Simulation summary

formula & symmetry & system & method & remark & result & experimental value \\
\hline
Hf2SiN4 & Fd-3m & on the lattice of Ge2SiN4 & DFT (PBEsol) & - & incompressibility 524 GPa & - \\
H$_{4}$KN$_{2}$Rb & Pm & uniaxial strain ∥ [100]: -0.75% & hybrid DFT (HSE06) & - & calculated smallest direct gap 3.739 eV & - \\
Mo$_{3}$N$_{4}$W & P2/m & - & DFT (PBEsol) & without LO-TO splitting & highest phonon wavenumber at q = 0 (without LO–TO splitting) 637 cm^-1 & - \\
rhombohedral lanthanum aluminate & R$\bar{3}$c & - & DFT (PBE) & - & D$_{calc}$ 6.373 g/cm³; mean nearest-neighbor separation 2.036 Å; length of lattice vector a 5.411 Å; unit-cell parameter c 13.19 Å; shortest Al–X distance (X any atom) 1.922 Å & density = 6.532 g/cm³ (perovskite, from unit-cell volume), a = 3.79 Å (rhombohedrally distorted perovskite, pseudo-cubic cell) \\